Calculated properties

Compound & Space group & Method & Result \\
\hline
Sc$_{5}$Sb$_{2}$ & Cmcm & r²SCAN & spontaneous magnetization 0.030 T; spin polarization at the Fermi level 13 % \\
InCo$_{4}$Sc & P6$_{3}$mc & r²SCAN & spontaneous magnetization 0.92 T; spin polarization at the Fermi level -51 % \\
CuMgSi$_{2}$P$_{4}$ & I-4 & r²SCAN & spontaneous magnetization 0.030 T; spin polarization at the Fermi level -5 % \\
Ti$_{5}$Li$_{7}$O$_{12}$ & P1 & r2SCAN+U & spontaneous magnetization 0.16 T \\
Np$_{3}$PaSr$_{4}$N$_{8}$ & R-3m & r²SCAN & spontaneous magnetization 0.43 T; spin polarization at the Fermi level 98 % \\
CrEu$_{6}$Si$_{2}$S$_{14}$ & P3 & r²SCAN & spontaneous magnetization 0.91 T; spin polarization at the Fermi level 100 % \\
Mn4Co8Ga3Si & R-3m & r²SCAN & spontaneous magnetization 1.15 T; spin polarization at the Fermi level 48 % \\
ZnCo$_{4}$Ti & F-43m & r²SCAN & spontaneous magnetization 0.88 T; spin polarization at the Fermi level -55 % \\